Computed values

1. InGaSb2 (space group No. 156), pressure: 3 GPa: PET-OMAD-S (machine-learned potential) V/N 29.7 Å3/atom